With r2SCAN, from the optical spectrum, we obtain for Mg2CoH6 in P42/mnm a conduction-electron plasma energy of 2.50 eV. With r2SCAN, from the optical spectrum, we obtain for Ir$_{2}$MgO$_{6}$ in P321 a conduction-electron plasma energy of 0.97 eV. With PBEsol, from the optical spectrum, we obtain for Pd$_{8}$SiS in P-4 (wavelength: 633, thickness: 10) a conduction-electron plasma energy of 2.85 eV. With r2SCAN+rVV10, from the optical spectrum, we obtain for LaTiN2 in P4/nmm a conduction-electron plasma energy of 3.69 eV.